First-principles data

Sc₃Zr₂N₄ (C2/m, no. 12) was studied in DFT-r2SCAN, where its Zr-site Vzz equals -6.64 ×10²¹ V/m², its Zr quadrupolar asymmetry parameter ηQ equals 0.03, its Zr NQCC (absolute value) equals 28.3 MHz and its position of the highest-frequency peak in the zirconium NQR spectrum equals 8.48 MHz.
Within DFT-r2SCAN, AgZnIn₄ (P4/mmm, no. 123) is found to have an Ag-site Vzz of -0.78 ×10²¹ V/m², an Ag quadrupolar asymmetry parameter ηQ of 0.00, an In-site Vzz of 0.54 ×10²¹ V/m², an In quadrupolar asymmetry parameter ηQ of 0.82, an In NQCC (absolute value) of 10.1 MHz and a position of the highest-frequency peak in the indium NQR spectrum of 1.59 MHz.
Within r2SCAN+U, MgIn2VO6 (P1) is found to have a Mg-site Vzz of 0.82 ×10²¹ V/m², a Mg quadrupolar asymmetry parameter ηQ of 0.54, a Mg NQCC (absolute value) of 3.95 MHz, a position of the highest-frequency peak in the magnesium NQR spectrum of 1.13 MHz, a V-site Vzz of 6.78 ×10²¹ V/m² and a V quadrupolar asymmetry parameter ηQ of 0.11.
Within r2SCAN+U, BaCuFeF₇ (Cc, no. 9) is found to have a Ba-site Vzz of -7.39 ×10²¹ V/m², a Ba quadrupolar asymmetry parameter ηQ of 0.35, a Ba NQCC (absolute value) of 42.2 MHz, a position of the highest-frequency peak in the barium NQR spectrum of 21.5 MHz, a Cu-site Vzz of 27.1 ×10²¹ V/m² and a Cu quadrupolar asymmetry parameter ηQ of 0.29.
Within r2SCAN+rVV10, Tl₂Sc₂SnSe₆ (C2/m, no. 12) is found to have a Sn-site Vzz of -2.92 ×10²¹ V/m² and a Sn quadrupolar asymmetry parameter ηQ of 0.50.
Sc₂Ni₂Sn (P4/mbm, no. 127) was studied in DFT-r2SCAN, where its Sc-site Vzz equals 3.24 ×10²¹ V/m², its Sc quadrupolar asymmetry parameter ηQ equals 0.24, its Sc NQCC (absolute value) equals 17.2 MHz, its position of the highest-frequency peak in the scandium NQR spectrum equals 3.67 MHz, its Ni-site Vzz equals 7.26 ×10²¹ V/m² and its Ni quadrupolar asymmetry parameter ηQ equals 0.51.
LiBa₂Pd₄Bi₃ (P4̄m2, no. 115) was studied in r2SCAN+rVV10, where its Li-site Vzz equals 0.12 ×10²¹ V/m², its Li quadrupolar asymmetry parameter ηQ equals 0.00, its Li NQCC (absolute value) equals 0.114 MHz, its position of the highest-frequency peak in the lithium NQR spectrum equals 0.057 MHz, its Ba-site Vzz equals 2.97 ×10²¹ V/m² and its Ba quadrupolar asymmetry parameter ηQ equals 0.90.
Within r2SCAN+rVV10, C₁₂H₁₀N₁₀Zn (P1̄, no. 2) is found to have a Zn-site Vzz of -1.08 ×10²¹ V/m², a Zn quadrupolar asymmetry parameter ηQ of 0.85, a Zn NQCC (absolute value) of 3.19 MHz and a position of the highest-frequency peak in the zinc NQR spectrum of 0.865 MHz.
Within r2SCAN+U, Tm₂CuB₄O₁₀ (P2₁/c, no. 14) is found to have a Cu-site Vzz of -17.6 ×10²¹ V/m², a Cu quadrupolar asymmetry parameter ηQ of 0.48, a Cu NQCC (absolute value) of 93.4 MHz and a position of the highest-frequency peak in the copper NQR spectrum of 48.5 MHz.
SrLaRh2Al4 (Amm2) was studied in DFT-r2SCAN, where its Sr-site Vzz equals -7.43 ×10²¹ V/m², its Sr quadrupolar asymmetry parameter ηQ equals 0.85, its Sr NQCC (absolute value) equals 54.8 MHz, its position of the highest-frequency peak in the strontium NQR spectrum equals 8.57 MHz, its La-site Vzz equals 9.90 ×10²¹ V/m² and its La quadrupolar asymmetry parameter ηQ equals 0.62.
NbAsO₄ (Pnna, no. 52) was studied in DFT-r2SCAN, where its Nb-site Vzz equals 15.9 ×10²¹ V/m², its Nb quadrupolar asymmetry parameter ηQ equals 0.54, its Nb NQCC (absolute value) equals 123 MHz, its position of the highest-frequency peak in the niobium NQR spectrum equals 20.0 MHz, its As-site Vzz equals -27.2 ×10²¹ V/m² and its As quadrupolar asymmetry parameter ηQ equals 0.80.
Within DFT-r2SCAN, Ba₂Rh₃IrO₁₂ (R3m, no. 160) is found to have a Rh-site Vzz of -10.6 ×10²¹ V/m² and a Rh quadrupolar asymmetry parameter ηQ of 0.43.
La₄CO₃ (P2/c, no. 13) was studied in DFT-r2SCAN, where its C-site Vzz equals -0.03 ×10²¹ V/m².
ScHf₄TaGe₄ (P4/m, no. 83) was studied in DFT-r2SCAN, where its Sc-site Vzz equals -0.04 ×10²¹ V/m², its Hf-site Vzz equals -4.10 ×10²¹ V/m², its Hf quadrupolar asymmetry parameter ηQ equals 0.53, its Hf NQCC (absolute value) equals 334 MHz, its position of the highest-frequency peak in the hafnium NQR spectrum equals 69.5 MHz and its Ta-site Vzz equals -2.83 ×10²¹ V/m².
Within DFT-r2SCAN, Au5In (R32) is found to have an In-site Vzz of 2.54 ×10²¹ V/m², an In quadrupolar asymmetry parameter ηQ of 0.00, an In NQCC (absolute value) of 47.4 MHz and a position of the highest-frequency peak in the indium NQR spectrum of 7.90 MHz.
C₂H₄ONF (P1̄, no. 2) was studied in r2SCAN+rVV10, where its O-site Vzz equals -12.7 ×10²¹ V/m², its O quadrupolar asymmetry parameter ηQ equals 0.66, its O NQCC (absolute value) equals 7.83 MHz, its position of the highest-frequency peak in the oxygen NQR spectrum equals 2.19 MHz, its N-site Vzz equals -5.64 ×10²¹ V/m² and its N quadrupolar asymmetry parameter ηQ equals 0.34.
Within DFT-r2SCAN, Ce₄TiO₄Se₄ (C2/m, no. 12) is found to have a Ti-site Vzz of -9.82 ×10²¹ V/m², a Ti quadrupolar asymmetry parameter ηQ of 0.17, a Ti NQCC (absolute value) of 58.7 MHz and a position of the highest-frequency peak in the titanium NQR spectrum of 12.5 MHz.
Within DFT-r2SCAN, Zn5TeSe4 (I-4m2) is found to have a Te-site Vzz of 9.39 ×10²¹ V/m² and a Te quadrupolar asymmetry parameter ηQ of 0.00.
FeNi2InN (P4/mmm) was studied in DFT-r2SCAN, where its In-site Vzz equals 3.79 ×10²¹ V/m², its In quadrupolar asymmetry parameter ηQ equals 0.00, its In NQCC (absolute value) equals 70.7 MHz, its position of the highest-frequency peak in the indium NQR spectrum equals 11.8 MHz, its N-site Vzz equals -1.46 ×10²¹ V/m² and its N quadrupolar asymmetry parameter ηQ equals 0.00.
ScTi₂Zn₃ (P4/mmm, no. 123) was studied in DFT-r2SCAN, where its Sc-site Vzz equals -1.28 ×10²¹ V/m², its Sc quadrupolar asymmetry parameter ηQ equals 0.37, its Sc NQCC (absolute value) equals 6.78 MHz, its position of the highest-frequency peak in the scandium NQR spectrum equals 1.43 MHz, its Ti-site Vzz equals -0.57 ×10²¹ V/m² and its Ti quadrupolar asymmetry parameter ηQ equals 0.14.
Within DFT-r2SCAN, La₂PdAg (Amm2, no. 38) is found to have a Pd-site Vzz of -5.35 ×10²¹ V/m², a Pd quadrupolar asymmetry parameter ηQ of 0.85, a Pd NQCC (absolute value) of 85.3 MHz, a position of the highest-frequency peak in the palladium NQR spectrum of 23.1 MHz, an Ag-site Vzz of -5.45 ×10²¹ V/m² and an Ag quadrupolar asymmetry parameter ηQ of 0.90.
Within DFT-r2SCAN, Sr2Cu3AgGa4 (P-4m2) is found to have a Sr-site Vzz of 1.38 ×10²¹ V/m², a Sr quadrupolar asymmetry parameter ηQ of 0.12, a Sr NQCC (absolute value) of 10.2 MHz, a position of the highest-frequency peak in the strontium NQR spectrum of 1.70 MHz, an Ag-site Vzz of 2.43 ×10²¹ V/m² and an Ag quadrupolar asymmetry parameter ηQ of 0.00.
Within DFT-r2SCAN, Mg3Ag12Al (P4/mmm) is found to have an Al-site Vzz of -0.31 ×10²¹ V/m², an Al quadrupolar asymmetry parameter ηQ of 0.00, an Al NQCC (absolute value) of 1.09 MHz and a position of the highest-frequency peak in the aluminum NQR spectrum of 0.327 MHz.
SrAgIrF6 (P-31c) was studied in DFT-r2SCAN, where its F-site Vzz equals 15.0 ×10²¹ V/m² and its F quadrupolar asymmetry parameter ηQ equals 0.22.
Within DFT-r2SCAN, ScHf₂P₂ (P4/mbm, no. 127) is found to have a Sc-site Vzz of -3.98 ×10²¹ V/m², a Sc quadrupolar asymmetry parameter ηQ of 0.00, a Sc NQCC (absolute value) of 21.2 MHz, a position of the highest-frequency peak in the scandium NQR spectrum of 4.54 MHz, a Hf-site Vzz of -12.7 ×10²¹ V/m² and a Hf quadrupolar asymmetry parameter ηQ of 0.12.
Within r2SCAN+rVV10, KCrAs₂OSe₆ (C2, no. 5) is found to have a K-site Vzz of -1.59 ×10²¹ V/m², a K quadrupolar asymmetry parameter ηQ of 0.36, a K NQCC (absolute value) of 2.32 MHz, a position of the highest-frequency peak in the potassium NQR spectrum of 1.19 MHz, a Cr-site Vzz of -0.87 ×10²¹ V/m² and a Cr quadrupolar asymmetry parameter ηQ of 0.59.
Within DFT-r2SCAN, Ti₅Mn₄Ga (P4/mmm, no. 123) is found to have a Ga-site Vzz of -2.57 ×10²¹ V/m², a Ga quadrupolar asymmetry parameter ηQ of 0.00, a Ga NQCC (absolute value) of 10.6 MHz and a position of the highest-frequency peak in the gallium NQR spectrum of 5.32 MHz.
Mg5RhPd6 (Immm) was studied in DFT-r2SCAN, where its Rh-site Vzz equals -1.92 ×10²¹ V/m² and its Rh quadrupolar asymmetry parameter ηQ equals 0.70.
Within r2SCAN+rVV10, KCdAcCl₆ (P3̄1c, no. 163) is found to have a K-site Vzz of 0.28 ×10²¹ V/m², a K quadrupolar asymmetry parameter ηQ of 0.00, a K NQCC (absolute value) of 0.409 MHz, a position of the highest-frequency peak in the potassium NQR spectrum of 0.204 MHz, a Cd-site Vzz of -0.172 ×10²¹ V/m² and a Cd quadrupolar asymmetry parameter ηQ of 0.00.
Ca₁₆Mg₁₂Al (Cm, no. 8) was studied in DFT-r2SCAN, where its Al-site Vzz equals 0.95 ×10²¹ V/m², its Al quadrupolar asymmetry parameter ηQ equals 0.96, its Al NQCC (absolute value) equals 3.37 MHz and its position of the highest-frequency peak in the aluminum NQR spectrum equals 0.896 MHz.
Y₂ScPt₂ (P4/mbm, no. 127) was studied in DFT-r2SCAN, where its Y-site Vzz equals -5.40 ×10²¹ V/m², its Y quadrupolar asymmetry parameter ηQ equals 0.93, its Sc-site Vzz equals 3.72 ×10²¹ V/m², its Sc quadrupolar asymmetry parameter ηQ equals 0.00, its Sc NQCC (absolute value) equals 19.8 MHz and its position of the highest-frequency peak in the scandium NQR spectrum equals 4.24 MHz.
Ca₃YIn₄ (P4/mmm, no. 123) was studied in DFT-r2SCAN, where its Y-site Vzz equals 2.83 ×10²¹ V/m² and its Y quadrupolar asymmetry parameter ηQ equals 0.00.